Calculated properties

At the rev-vdW-DF2 on r²SCAN+rVV10 geometries level, the reaction Al-O + NH3 → Al-NH2 + H-O of one molecule with one Al-O bond in LaAlO3 with an amorphous structure (at one 1.81 Å bond picked as typical, with the attacked Al bonded to 4 O, and the leaving O to 2 Al and 2 La at angles of 94°, 97° and 158° to the bond) (remark: not checked against measurements; a learned potential made the glass; other bonds change too; the search is unsure in glasses with a metal) shows an insertion energy of the intact molecule from the gas phase to a site beside the bond in the empty glass of 0.66 eV.

According to HSE06 ΔSCF on r²SCAN geometries, a random atom in amorphous oxide with a metal composition of In:Ga:Zn = 5:1:6 (defect-free) (remark: not checked against measurements; a learned potential made the glass) has a site-averaged Zn 2p CLS (14 sites, site BE minus mean Zn BE in the defect-free film) of -0.03 eV, an E_b(Zn 2p, lowest of 14 sites) − E_b(Zn 2p, defect-free film mean) of -0.37 eV, a Zn 2p core-level shift (CLS) from the mean Zn 2p BE of the defect-free film, maximum across 14 sites of 0.58 eV, a 1-standard-deviation spread of the Zn 2p XPS chemical shift over 14 sites of 0.27 eV, a Zn 2p core-level shift (CLS) averaged over the 10 sites with 4 O as bonded neighbours and referenced to the mean Zn binding energy in the defect-free film of 0.02 eV and a Zn 2p core-level shift (CLS) averaged over the 4 sites with 5 O as bonded neighbours and referenced to the mean Zn binding energy in the defect-free film of -0.14 eV.

According to DFT (r2SCAN), a Zn atom (bonded to 4 O; 3.79 Å from the defect) at an O vacancy holding two H (charge 0; as two H on metals; the missing O was bonded to 2 Ga and 1 Zn; nearest metals Zn at 1.7 Å, Ga at 2.3 Å, Ga at 2.3 Å, Zn at 3.4 Å and Ga at 3.4 Å) in amorphous Ga-Zn-O with Ga:Zn = 1:2 (remark: such values missed their lab check; a learned potential made the glass) has a C_Q (e²qQ/h) of ⁶⁷Zn of 32.1 MHz and an asymmetry parameter η of the electric field gradient tensor of 0.61.

At the PBEsol (partly with r²SCAN force constants) + T-matrix and Boltzmann transport level, F on O's site in ZnInGaO4 (R3m) (ordered model, (1 Ga + 3 Zn)-coordinated O site, charge +1, no free-carrier scattering, 1e20 defects/cm³) (remark: the same calculation in r2SCAN missed its lab check on dopants that give free carriers; the defect's scattering is probably a little low; the real, disordered material conducts heat much less well) shows an average rate of phonon scattering by defects at 0.5 THz from bond-stiffness changes alone of 0.0097 ns⁻¹ and an average rate of phonon scattering by defects at 1 THz from bond-stiffness changes alone of 0.29 ns⁻¹.

According to G0W0@ωB97X-D3(BJ)//ωB97X-D3(BJ), gaseous TaOCl3 (name: trichlorooxotantalum) (remark: not checked against measurements) has an ionisation energy of occupied level 7, counted from the highest, degenerate levels grouped of 14.3 eV, an ionisation energy of occupied level 8, counted from the highest, degenerate levels grouped of 14.7 eV, an ionisation energy of occupied level 9, counted from the highest, degenerate levels grouped of 25.4 eV and an ionisation energy of occupied level 10, counted from the highest, degenerate levels grouped of 28.2 eV.

At the HSE06 at r²SCAN's lattice level, a complex of a Si dopant on a Zn site and a N dopant on an O site in ZnO (charge +1, Cs symmetry, local vibrational mode: the 2nd highest of 10) (remark: its lab check passed, but had no case like this) shows a harmonic frequency of 784 1/cm.

At the harmonic transition-state theory on r²SCAN+rVV10//rev-vdW-DF2 level, the dissociation of adsorbed HCOOH into adsorbed HCOO and H on F-precovered Mo(321) (10.8 F atoms per nm²) (1.11 nm² cell) (remark: the same calculation in rev-vdW-DF2 missed its lab check on clean surfaces' barriers) shows a log10(k_1/s⁻¹), forward step, T = 200 °C of 7.3, a log10(k_1/s⁻¹), forward step, T = 300 °C of 8.3, a log10(k_1/s⁻¹), forward step, T = 400 °C of 9.1 and a lg(k_rev/s⁻¹) at 300 °C, site-normalised, unit coverages of 1.9.

According to r²SCAN+rVV10, a single Au adatom on Cu(100) under 1.5% of biaxial compression (remark: not checked against measurements) has a ΔE_hop, easy direction of 0.568 eV and an adatom–surface atom exchange barrier, E_ex of 1.072 eV.

At the r²SCAN ΔSCF level, Sc on Hf's site next to Ti on Hf's site in monoclinic HfO2 (P21/c) (charge -1, atom: O with 1 Ti at 1.83 Å, 1 Sc at 2.15 Å and 1 Hf at 2.16 Å, 1.8 Å from the defect) (remark: such values missed their lab check) shows an oxygen 1s core-electron binding energy minus its value at the same site in the defect-free lattice of -0.25 eV, an O 1s XPS chemical shift vs. the mean of all oxygen sites in the defect-free crystal of -0.49 eV, an initial-state O 1s binding-energy shift with respect to the corresponding site in the pristine crystal of 0.13 eV and a final-state relaxation contribution to the O 1s BE shift from the perfect-lattice value at the same site of -0.38 eV.

According to PBEsol on rescaled r²SCAN geometries, a free-standing 0.62 nm diameter [100] nanowire of Al3Zr (I4/mmm) (D023 structure, 7 atoms per repeat, as Al5Zr2, 300 K, current along the wire) (remark: not checked against measurements) has a ballistic electrical conductance for a chemical potential shift of -0.2 eV of 3.89 G₀, a ballistic electrical conductance for a chemical potential shift of -0.1 eV of 4.49 G₀, a ballistic electrical conductance for a chemical potential shift of +0.1 eV of 3.87 G₀ and a ballistic electrical conductance for a chemical potential shift of +0.2 eV of 3.04 G₀.

According to RPBE, TiAl (P4/mmm, #123) (L10 structure, in shear on (001) along [100], other stresses relaxed) (remark: the same calculation in r2SCAN missed its lab check; in r2SCAN an instability sets in before the peak) has an ideal shear strength τ_max (first peak of true stress vs. strain) of 14.8 GPa.

According to DFT (r2SCAN), N on O's site near the interface of amorphous Al2O3 on amorphous InGaZn4O7 (2.2 Å into the amorphous InGaZn4O7 from interface 1, at a site bonded to 4 Zn) (remark: one site in one model; shallow levels aren't counted; includes a wider rearrangement of the stack; a more oxidized form may be more stable) has a most stable defect charge state with the Fermi energy at the amorphous InGaZn4O7 valence-band edge of 5 e and a charge state of lowest formation energy at the conduction band minimum of amorphous InGaZn4O7 of -1 e.